Crystal; Case; Functional; Remark; Result
Rh/TaN/Rh sandwich with fcc (111) metal and a 7-plane, N-terminated B1 TaN(111) interlayer; lowest layer named first, shared in-plane supercell holding 4:3:4 surface cells, peak strain 0.1%, angle between close-packed rows across the lower interface 30°, across the upper 30°, metal on both sides oriented alike; PBEsol; "the same calculation in r2SCAN missed its lab check; an idealized interface; a layer is distorted or partly rebuilt; counted to the lower form of the bare face"; "Dupré work of adhesion W_A between TaN and the Rh beneath it 1.37 J m-2; adhesion strength as work of adhesion, TaN to overlying Rh 1.40 J m-2"
PtSi(010)/TiN(111)/PtSi(010) sandwich with MnP-type PtSi and 7 atomic planes of N-terminated rock-salt TiN; lowest layer named first, shared in-plane supercell holding 3:13:3 surface cells, peak strain 2.8%, angle between close-packed rows across the lower interface 1°, across the upper 1°; RPBE; "the same calculation in r2SCAN missed its lab check; an idealized interface; a lower structure may exist"; W_ad at the lower PtSi/TiN interface 1.53 J m-2
the N-terminated rock-salt TaN(111) / fcc Cu(111) junction; listed from the bottom up, matched at 9:13 surface cells, strained by up to 1.2%, each crystal's close-packed rows turned from the last one's by 14°; RPBE; "the same calculation in r2SCAN missed its lab check; an idealized interface; a layer is distorted or partly rebuilt; counted to the lower form of the bare face"; interfacial work of adhesion between the TaN underlayer and the Cu overlayer 0.79 J m-2
the Si-terminated fluorite CoSi2(111) / 7 atomic planes of N-terminated rock-salt TaN(111) / Si-terminated fluorite CoSi2(111) junction; listed from the bottom up, matched at 9:13:9 surface cells, strained by up to 0.4%, each crystal's close-packed rows turned from the last one's by 14° then 14°, the two leads aligned; r2SCAN; "this method missed its lab check; an idealized interface; a layer is distorted or partly rebuilt; counted to the lower form of the bare face"; "W_ad at the lower CoSi2/TaN interface 1.06 J m-2; work of adhesion between the TaN and the upper CoSi2 0.92 J m-2"